Simulation summary

crystal  space group  observed  method  remark  formation energy [eV/atom]
Y₃Pt₂Cd₄ intermetallic  C2/m, #12  -  DFT (PBEsol)  -  -0.67
Pt₂GeSi₂  P2₁/m, #11  -  DFT (r2SCAN)  -  -0.45
Sc₅As₄S  I4/m, #87  -  PET-OMat-S (machine-learned potential)  -  -1.49
Nb₅VCr₂ intermetallic  C2, #5  -  RPA@r²SCAN  doubtful: it includes the strain energy of another functional's geometry  0.07
indium bismuth selenide In₃Bi₃Se₈  R3̄m, #166  -  DFT-LDA  doubtful: it includes the strain energy of another functional's geometry  -0.37
Ag₄Cu₃Al intermetallic  R3m, #160  -  hybrid DFT (HSE06)  doubtful: it includes the strain energy of another functional's geometry  0.05
iron nitride Fe₃N₂  Pnma, #62  -  hybrid DFT (HSE06)  doubtful: it includes the strain energy of another functional's geometry  0.21
alpha-Sr₃P₂O₈  R3̄m, #166  formation enthalpy = -985.4 kcal/mol, or -3.287 eV/atom (298 K)  LAK  doubtful: it includes the strain energy of another functional's geometry  -3.23